DFT (PBEsol) predicts that BeHg3Se3Te [Amm2, orthorhombic] (remark: without LO-TO splitting) has a highest zone-center phonon of 395 cm⁻¹. PET-OMAD-S (machine-learned potential) gives PbHg2SeTe2 [Cm, monoclinic] (remark: without LO-TO splitting) a highest zone-center phonon of 166 cm⁻¹. PET-OMAD-S (machine-learned potential) gives YTiMoIr2 [I-4m2, tetragonal] (remark: without LO-TO splitting) a highest zone-center phonon of 290 cm⁻¹. hybrid DFT (HSE06) predicts that Cu2CdSiTe4 [Aem2] (remark: without LO-TO splitting) has a highest zone-center phonon of 365 cm⁻¹. PET-OMat-S (machine-learned potential) gives NbPd2Al [P4/mmm] (remark: without LO-TO splitting) a highest zone-center phonon of 295 cm⁻¹. SevenNet-0 (machine-learned potential) gives Ag7Pt [C2/m, monoclinic] (remark: without LO-TO splitting) a highest zone-center phonon of 162 cm⁻¹. DFT (r2SCAN) gives AlB2-type hafnium diboride (+1% uniaxial deformation along [0001]) (remark: without LO-TO splitting) a highest zone-center phonon of 821 cm⁻¹. DFT (PBEsol) predicts that Nb6FeRh [Pm-3, cubic] (remark: without LO-TO splitting) has a highest zone-center phonon of 313 cm⁻¹. PET-OMAD-S (machine-learned potential) gives SnZn5SeTe5 [Cm, monoclinic] (remark: without LO-TO splitting) a highest zone-center phonon of 221 cm⁻¹. SevenNet-0 (machine-learned potential) gives MgAl2N [P63/mmc] (remark: doubtful: it relaxed to a cell whose proportions differ from the given one's by over 8%; without LO-TO splitting) a highest zone-center phonon of 312 cm⁻¹. DFT (LDA) gives Ba2PtHgN [P4/mmm, tetragonal] (remark: without LO-TO splitting) a highest zone-center phonon of 823 cm⁻¹. DFT (PBEsol) predicts that Au7Cu [Cmmm] (remark: without LO-TO splitting) has a highest zone-center phonon of 195 cm⁻¹. DFT (PBEsol) predicts that TaPt [Pm-3m, cubic] (remark: without LO-TO splitting) has a highest zone-center phonon of 35 cm⁻¹. PET-MAD-S 1.6 (machine-learned potential) predicts that CaAl2 [R-3m] (remark: doubtful: it relaxed to a cell whose proportions differ from the given one's by over 8%; without LO-TO splitting) has a highest zone-center phonon of 303 cm⁻¹. DFT (PBEsol) gives SrY2Cl8 [P4/mmm, tetragonal] (remark: without LO-TO splitting) a highest zone-center phonon of 267 cm⁻¹. DFT (PBEsol) predicts that YIn3AlN5 [Imm2, orthorhombic] (remark: without LO-TO splitting) has a highest zone-center phonon of 633 cm⁻¹. PET-OMat-S (machine-learned potential) predicts that Zr5AlC2 [P-6m2, hexagonal] (remark: without LO-TO splitting) has a highest zone-center phonon of 544 cm⁻¹. MACE-MPA-0 (machine-learned potential) gives NiFe6Ge6 [Immm] (remark: without LO-TO splitting) a highest zone-center phonon of 317 cm⁻¹. MACE-MPA-0 (machine-learned potential) predicts that BaSr2Zn3O6 [C2, monoclinic] (remark: without LO-TO splitting) has a highest zone-center phonon of 560 cm⁻¹. DFT (PBEsol) predicts that Pb3ZnS4 [R-3m, rhombohedral] (remark: without LO-TO splitting) has a highest zone-center phonon of 249 cm⁻¹. DFT (LDA) predicts that SiHBr3 [P63] (at 8 GPa) (remark: without LO-TO splitting) has a highest zone-center phonon of 2290 cm⁻¹. MACE-MPA-0+D3(BJ) (machine-learned potential) gives Ga2SiSe [I-42d] (remark: without LO-TO splitting) a highest zone-center phonon of 341 cm⁻¹. PET-OMAD-S+D3(BJ) (machine-learned potential) predicts that C4Te6 [P2_1/c, monoclinic] (at a pressure of 2 GPa) (remark: without LO-TO splitting) has a highest zone-center phonon of 1477 cm⁻¹. PET-OMat-S+D3(BJ) (machine-learned potential) gives MgAu2SiTe4 [I-42m, tetragonal] (remark: without LO-TO splitting) a highest zone-center phonon of 338 cm⁻¹.